{"compound": "an antiparallel bilayer of PtS2 midway between AbC AcB and AbC BaC stacking", "system": "sites lettered from the bottom, anions in capitals, doped by two symmetric gates, carriers at 300 K, atoms held fixed", "method": "rev-vdW-DF2", "remark": "not checked against measurements", "electronic free energy relative to AbC AcB stacking with 3×10¹³ holes per cm² [meV per unit cell]": 26.35, "electronic free energy relative to AbC AcB stacking with 1×10¹³ holes per cm² [meV per unit cell]": 25.68, "electronic free energy relative to AbC AcB stacking with 0.3×10¹³ holes per cm² [meV per unit cell]": 25.38, "electronic free energy relative to AbC AcB stacking with no carriers [meV per unit cell]": 25.24, "electronic free energy relative to AbC AcB stacking with 0.3×10¹³ electrons per cm² [meV per unit cell]": 25.16, "electronic free energy relative to AbC AcB stacking with 1×10¹³ electrons per cm² [meV per unit cell]": 24.98}
{"compound": "reaction of the silicon oxynitride model cluster Si(OSiH3)(NH2)2-NHSiH3 with HF and H3O⁺ in water to break the Si–N bond", "system": "associative route in 1 M pre-associated etchant with 3 extra explicit solvent waters", "method": "ωB97M-V/C-PCM//B3LYP-D4", "remark": "this method missed its lab check", "ΔG of the reactant complex vs. separated reactants (25 °C) [kJ/mol]": -29.7, "Gibbs free energy of the first transition state (Si-F bond formation and H transfer) relative to the separated reactants at 25 °C [kJ/mol]": -7.5, "free-energy difference at 25 °C (first intermediate, an adduct, minus separated reactants) [kJ/mol]": -41.3, "Gibbs free energy change from the separated reactants to the second intermediate, an adduct, at 25 °C [kJ/mol]": -97.2, "Gibbs energy of the third activated complex (Si-O bond forming) minus the summed Gibbs energies of the individual reactants at 25 °C [kJ/mol]": -78.2, "G(INT3, adduct) − G(separated reactants) at 25 °C [kJ/mol]": -95.2}
{"compound": "gas-phase reaction MoH2Cp2 + Si(OH)(NH2)3 → MoH2(OSi(NH2)3)Cp + CpH", "system": "second reactant: a molecular model of a silanol on nitride; surface modeled: silicon nitride", "method": "r²SCAN-D4//ωB97X-D3(BJ)", "remark": "not checked against measurements", "H(products) − H(reactants) at 298 K [kJ/mol]": 121.7}
{"compound": "ZrCl4 + BH3 → ZrHCl3 + BH2Cl (gas-phase ligand exchange)", "method": "r²SCAN-D4//ωB97X-D3(BJ)", "remark": "not checked against measurements", "H(products) − H(reactants) at 298 K [kJ/mol]": 103.7}
{"compound": "OH-terminated α-cristobalite SiO2(101) bearing 4.9 single Si–OH groups per square nanometer", "system": "Cl atom (in Cl2H2MoO2; bonded to Mo; accepting 2 H bonds from O) of the adsorbed product of the step O-MoCl3(OH)* + H2O → O-MoCl2(OH)2* + HCl (earlier: MoCl5 binds at O-H and loses Cl as HCl, then H2O replaces the grafted group's Cl with OH, releasing HCl), at a coverage of 0.61/nm²", "method": "PBEsol ΔSCF on r²SCAN+rVV10 geometries", "remark": "not checked against measurements; the product may have lower forms", "Cl 2p3/2 binding energy shift relative to Cl bonded to H in gas-phase HCl [eV]": -2.76}
{"compound": "gas-phase reaction Rh(allyl)(CO)3 → Rh(CO)3 + allyl", "method": "a collision-limit estimate on CCSD(T)//PBE0-D3(BJ)", "remark": "not checked against measurements; the program warned about an electronic state", "upper bound on log10(k∞/s⁻¹) at 200 °C": -7.4, "upper bound on log10(k∞/s⁻¹) at 300 °C": -2.6, "upper bound on log10(k∞/s⁻¹) at 400 °C": 0.8}
{"compound": "dissociation of adsorbed MoO2Cl2 into adsorbed MoO2Cl and Cl on H-precovered Mo(110) (10.7 H atoms per nm²)", "system": "surface cell area 1.12 nm²", "method": "rev-vdW-DF2", "remark": "this method missed its lab check on clean surfaces' barriers", "ETS − E(gas-phase reactant) [eV]": -3.51, "transition-state energy relative to that on the clean surface, both referenced to the gas phase [eV]": 0.98}
{"compound": "free pair of neutral titanium and arsenic atoms", "system": "interaction energy as a fraction of the bare internuclear repulsion, lowest state identified", "method": "scalar-relativistic r²SCAN", "remark": "not checked against measurements; r2SCAN's free Ti atom has a configuration that isn't the lowest in CCSD(T)", "interatomic screening function at 0.9 Å separation": 0.0145, "interatomic screening function at 1 Å separation": 0.0103, "interatomic screening function at 1.1 Å separation": 0.00717, "interatomic screening function at 1.2 Å separation": 0.00498, "interatomic screening function at 1.3 Å separation": 0.00344, "interatomic screening function at 1.4 Å separation": 0.00229}
{"compound": "HCl adsorbed on bare anatase TiO2(001)", "system": "coverage 0.78 per nm², intact", "method": "r²SCAN+rVV10", "remark": "the real surface's reconstruction is left out; at best metastable, as a reacted form is lower in r2SCAN+rVV10; a bond of the surface opens", "net charge of the adsorbed species by Bader partitioning [e]": 0.05, "VL shift upon adsorption [eV]": -0.05}
{"compound": "amorphous InGaZnO4", "system": "Ga atom (bonded to 4 O and 1 H; to 4 O without the defect; 1.80 Å from the defect) at interstitial H (charge -1; as H on metal; nearest metals Zn at 1.8 Å, Ga at 1.8 Å, In at 2.1 Å, In at 2.7 Å and Zn at 3.1 Å)", "method": "r2SCAN", "remark": "such values missed their lab check; a learned potential made the glass; usually not the lowest form at this charge; the sign means little, as η is near 1", "⁷¹Ga NMR quadrupolar coupling parameter C_Q [MHz]": 14.0, "asymmetry parameter η of the electric field gradient tensor": 0.95}
{"compound": "gaseous SiI3", "system": "name: triiodosilyl radical", "method": "binary-encounter-Bethe (BEB) theory on Hartree-Fock orbitals with an ωB97M-V threshold", "remark": "not checked against measurements", "⟨σ_ion v⟩ for Maxwellian electrons at kT_e = 2 eV [m³/s]": 1e-15, "⟨σ_ion v⟩ for Maxwellian electrons at kT_e = 3 eV [m³/s]": 7.1e-15, "⟨σ_ion v⟩ for Maxwellian electrons at kT_e = 5 eV [m³/s]": 3.9e-14, "⟨σ_ion v⟩ for Maxwellian electrons at kT_e = 10 eV [m³/s]": 1.7e-13}
{"compound": "hydroxylated m-HfO2(-111) slab with 2.3 singly coordinated and 2.3 bridge-bonded OH groups per nm² of surface", "system": "F atom (bonded to Hf of the surface) of intact adsorbed ClF3, at a coverage of 0.76/nm²", "method": "PBEsol ΔSCF on r²SCAN+rVV10 geometries", "remark": "its lab check passed, but had no case like this; partly dissociated, with a bond stretched by over 18%; at best metastable, as a reacted form is lower; less sure, as electrons probably drifted into a level that the hole pulls down", "fluorine 1s ionisation energy referred to the adsorbate-free surface's vacuum level after calibration against a single measured line [eV]": 689.50}